Simulation summary

- α-quartz silica [P3_221, no. 154], hafnium at the silicon position paired with a hydrogen interstitial defect, charge -1, atom: Hf with 1 H at 1.90 Å and 4 O at 1.95 to 1.99 Å, part of the defect: HSE06 ΔSCF on r2SCAN geometries (remark: such values missed their lab check, which had only other elements; the frozen core may make Hf's shifts 10 to 20% too large) Hf 4f core-level shift with respect to Hf_Si in the 0 charge state -1.72 eV
- amorphous InGaZnO4 (a-InGaZnO4), O atom (bonded to 2 In and 1 Ga; to 3 In and 1 Ga without the defect; 2.23 Å from the defect) at an O vacancy (charge +2; the missing O was bonded to 2 In and 1 Zn; nearest metals Zn at 2.0 Å, In at 2.1 Å, In at 2.3 Å, Zn at 2.7 Å and Zn at 3.1 Å): r2SCAN meta-GGA (remark: such values missed their lab check; a learned potential made the glass) ¹⁷O QCC (C_Q) 4.03 MHz, quadrupolar asymmetry 0.20
- sinoite (disilicon dinitride oxide), aluminum at the silicon position paired with a hydrogen interstitial defect, charge -1, spin 1/2, about C1 symmetry, nucleus: Al with 1 O at 1.71 Å and 3 N at 1.83 to 1.84 Å, part of the defect, 3.29 Å from the atom with the most spin: DD-PBE0 on HSE06 geometries (remark: this charge is never the stable one; the isotropic part lacks core polarization) a_iso(²⁷Al) -1.30 MHz, ²⁷Al anisotropic hyperfine constant b (A∥ = a + 2b) 0.47 MHz
- the gas-phase ion-pair formation e⁻ + Rh(hfac)(CO) → Rh(hfac)⁻ + CO⁺ + e⁻, hfac: hexafluoroacetylacetonato: PBE0-D3(BJ)//ωB97X-D3(BJ) (remark: not checked against measurements) thermodynamic threshold energy at 0 K 14.48 eV
- tetragonal copper dialuminide [I4/mcm, no. 140], vacancy-mediated tungsten diffusion, substitutional on the Al site, paired with V_Al: optB86b-vdW on r2SCAN geometries (remark: not checked against measurements; activation energies built on it missed their lab check) barrier to migration parallel to the (110) plane 1.13 eV, upper-bound activation energy for migration in three dimensions 2.70 eV, peak energy of the highest impurity–vacancy exchange step, measured from the most strongly bound impurity–vacancy pair 1.13 eV
- polar orthorhombic (Pca21) ZrO2 with Ga on 6.25% of the cation sites and compensating vacancies on 1.56% of the O sites, (001) film at -2% biaxial strain, one quasi-random Zr30Ga2O63 cell: DFT-LDA (remark: not checked against measurements) mean static relative permittivity at constant strain 26.9, static dielectric constant normal to the film at fixed strain 35.0, ε_∞ (mean) 5.43, static k value along the long a-axis at fixed strain 20.3, static relative permittivity ε_r along the b axis at constant strain 25.6, clamped static relative permittivity along the polar axis c 35.0
- fcc copper, chromium substitutional: RPBE on-site magnetic moment of the solute 3.3 Bohr magnetons, defect-induced change in total magnetic moment 4.0 Bohr magnetons
- HfO2 in the polar orthorhombic Pca2_1 phase, (011)-oriented film at +1% biaxial strain, lowest unconstrained polarization-switching path found for 32 formula units: r2SCAN+rVV10 (remark: the saddle is unconfirmed) cell volume per cation at the saddle point 32.94 Å³, calculated band gap E_g (at the transition state) 5.08 eV
- C14 Mg2Sr, r2SCAN-optimized geometry: r2SCAN + Boltzmann transport with a constant relaxation time (remark: this method missed its lab check on Hall coefficients for a constant mean free path) ordinary R_H at 295 K (H ∥ a, low-field limit, negative if electron-like) 8.83 ×10⁻¹⁰ m³/C, 295 K low-field ordinary Hall coefficient (B along c, electrons negative, holes positive) 3.69 ×10⁻¹⁰ m³/C, 295 K ordinary Hall coeff. (low field, avg. over directions, − for electrons, + for holes) 7.12 ×10⁻¹⁰ m³/C
- β-silicon nitride, interstitial silicon, lowest-energy configuration for each charge state: r2SCAN meta-GGA (remark: the spin is unsure; not checked against measurements) ε(+/0) − E_v 2.97 eV, linear pressure coefficient of ε(+1/0) − E_VBM 7 meV/GPa, d(E_C − E_T)/dp, +1/0 level 8 meV/GPa
- CHC(C)O* fragmentation step giving CCO* + CH* on an Mo(110) slab: r2SCAN+rVV10//rev-vdW-DF2 (remark: the same calculation in rev-vdW-DF2 missed its lab check) transition-state energy relative to the adsorbed reactant 0.51 eV
- Si(OEt)4 adsorbed on bare Ge(100), with buckled dimers (p(2×2)), coverage 0.78 per nm², intact: r2SCAN+rVV10 Q_Bader(adsorbate), net -0.04 e, vacuum level shift upon adsorption -0.81 eV